Calculations on Cs3PS3 (space group R3m) with r2SCAN+D3(BJ) yield an electron effective mass of 0.69 m0.
With MACE-MPA-0 (machine-learned potential), we obtain for GaRhFeZr (space group F-43m) a bulk modulus B of 162 GPa.
With SCAN, we obtain for In₂AuZr (space group P4/mmm) a ΔH_f of -0.53 eV/atom.
Calculations on Mg₃CaAsSe₂Cl (space group Immm) with HSE yield an average nearest-neighbor distance around Mg (CN = 6) of 2.818 Å.
Calculations on Al₂AgNaS₄ (space group I-4) ((001) in-plane biaxial strain of -2%) with HSE yield a (001) out-of-plane strain of 3.237 %.
Calculations on Al₂GaBP₄ (space group Pm) with r2SCAN+SOC yield a calculated minimum direct band gap of 1.247 eV.
Calculations on ZnAl2Te4 (space group P-42m) with GGA-PBEsol (remark: without LO-TO splitting) yield a highest optical phonon frequency at Γ of 352 cm⁻¹.
With PBEsol+DMFT, we obtain for Co₂MnGe (space group Fm-3m) (pressurized to 10 GPa) a maximum PM-phase persistent d-shell moment of 3.315 Bohr magnetons and a max. d-shell μ_inst of 3.511 Bohr magnetons.
With GGA-PBEsol, we obtain for SnNaAs (space group P3m1) (remark: doubtful) a mean electronic dielectric constant ε_∞ of 13.07 and a long-wavelength refractive index n_∞ averaged over polarisation directions of 3.616.
With PET-MAD-S 1.6 (machine-learned potential), we obtain for Al₃NP₂ (space group P6₃mc) a bulk modulus B of 98 GPa.
With r2SCAN+D3(BJ), we obtain for COSe (space group R3m) (lattice parameters set to COS values) a calculated minimum direct band gap of 4.221 eV.
With vdW-DF2, we obtain for Nb (space group Im-3m) (+0.75% uniaxial strain parallel to [001]) a ρλ perpendicular to the c-axis of 4.097 10⁻¹⁶ Ω m², a c-axis resistivity–mean free path product of 4.157 10⁻¹⁶ Ω m², a ΔE vs. the undeformed cell of 0.428 meV/atom and a stress along the uniaxial loading direction (positive for tension) of 0.968 GPa.